Computed values

DFT (r2SCAN) predicts that W3Pd2Si4 (C2/m) has a density of 11.34 g/cc, a nearest-neighbor distance averaged over all atoms of 2.553 Å, an a-axis length of 12.46 Å, a b-axis lattice constant of 4.549 Å, a unit-cell parameter c of 4.666 Å and a β angle of the conventional unit cell of 104.0 degrees.
PET-MAD-S 1.6 (machine-learned potential) gives hexagonal AlIn7P8 (P-6m2) (remark: doubtful: it includes the strain energy of another functional's geometry) an E_form of 0.1 eV/atom.
DFT (PBE) predicts that hexagonal Ag9InBi2 (P-6m2) has a DOS within ~0.4 eV of EF of 0.323 states/eV per atom.
PET-MAD-S 1.6 (machine-learned potential) predicts that Si (Ia-3) (at 4.5 GPa) (remark: without LO-TO splitting) has a highest Γ-point phonon frequency of 490 cm^-1. Experimentally, Si (diamond, Fd-3m) at ambient pressure has a highest zone-centre phonon of 520.2 cm⁻¹ (single crystal, 298 K, Raman scattering).
DFT (LDA) gives tetragonal Zn2Cd3Sn3O8 (P4mm) a DOS within ~0.4 eV of EF of 0.165 states/eV per atom.
DFT (r2SCAN) gives rutile tungsten dioxide a DOS within ~0.2 eV of EF of 0.291 states/eV per atom.
PBEsol+SOC predicts that α-gadolinium has a net spin moment of 7.4 μB/atom. As measured, it has a saturation moment per atom of 7.63 μB (hcp).
MACE-MPA-0 (machine-learned potential) gives rhombohedral ScGaAl2O6 (R3) (uniaxially strained by +0.5% along [0001]) a V/N of 10 Å³ per atom.
hybrid DFT (HSE06) predicts that trigonal YAl2N3 (P-3m1) has a calculated direct gap Eg,dir of 2.567 eV.
HSE06@PBE predicts that a sheet of W2Se3S has a calculated energy band gap of 2.2 eV.
DFT (PBE) predicts that an atomically thin sheet of bismuth telluride has a nearest-neighbor distance averaged over all atoms of 2.998 Å, a distance between the outermost atomic planes of 6.577 Å, an a-axis length of 4.406 Å, a b-axis lattice constant of 11.07 Å and a mean radius of the first coordination shell around the bismuth site of 3.113 Å.
SevenNet-0 (machine-learned potential) predicts that tetragonal Sr2Mn2ZnBi3 (I4mm) has a bulk modulus B0 of 34 GPa.
PBE+D3(BJ) predicts that hexagonal gallium arsenide (P63/mmc) has a DOS within ~0.2 eV of EF of 0.418 states/eV per atom, an average vF of 8.903 10⁵ m/s and an energy relative to wurtzite of 274.0 meV atom⁻¹.
DFT (LDA) predicts that hexagonal TaW2MoS8 (P-6m2) (remark: doubtful: it includes the strain energy of another functional's geometry) has an E_form of -1.1 eV/atom.
RPBE predicts that cotunnite-type strontium hydride (Pnma) ((001) plane strained biaxially by -3.6%, remaining dimensions unchanged) has an average electron effective mass of 0.60 mₑ.
SevenNet-l3i5 (machine-learned potential) gives B2 CoAl (Pm-3m) an E_form of -0.6 eV/atom. As measured, it has a formation enthalpy of -26.4 kcal/mol, or -0.572 eV/atom (CsCl type).
DFT (PBE) gives tetragonal RuPt2Ni (P4/mmm) (uniaxially strained by -3.6% along [110]) (remark: without LO-TO splitting) a highest Γ-point phonon frequency of 224 cm^-1.
rigid-ion Morse (force field) gives K2NiF4-type Ba2ZrO4 (uniaxially strained by +1.5% along [110]) a strain-induced change in total energy of 1.979 meV atom⁻¹ and a uniaxial stress (tension positive) of 2.474 GPa.
DFT (PBEsol) predicts that an atomically thin sheet of Pd5AlI2 has a wavenumber of the lowest-lying optical phonon at the Brillouin zone centre (negative if imaginary) of 60.68 cm^-1.
vdW-DF-C09 gives rhombohedral W3Fe (R-3m) a DOS within ~0.2 eV of EF of 0.778 states/eV per atom, an average vF of 4.618 10⁵ m/s, a spin polarization near the Fermi level of 28.92 % and a largest on-site spin moment of 2.101 μB.
r²SCAN+D3(BJ)-ATM predicts that Y2CdS4 thiospinel (P = 1 GPa) has a reciprocal of the direction-averaged inverse hole effective mass of 0.559 mₑ.
DFT (LDA) predicts that chalcopyrite zinc germanium arsenide (uniaxially strained by +0.5% along [001]) has a strain-induced change in total energy of 0.134 meV atom⁻¹ and a uniaxial stress (tension positive) of 0.387 GPa.
DFT (PBEsol) predicts that MgCdZn2O4 (P3m1) (-2% uniaxial strain along [1-100]) has an average lateral strain of 0.709 %.
DFT (PBE) predicts that orthorhombic titanium orthosilicate (Cmmm) (ε_biax = -0.8% in the (010) plane) has a V/N of 9 Å³ per atom.